r2SCAN+U run on CoAl3O6 (space group R3) finished: electron band mass = 4.90 m0
r2SCAN+rVV10 run on AuGdSrTe₃ (space group Cmcm) finished: E_form = -1.38 eV per atom